Computed values

crystal; symmetry; case; method; energy of substitution [eV]
LaAg3Al; I4mm; Ge_{Al}, 1 out of 5; DFT (PBEsol); -0.4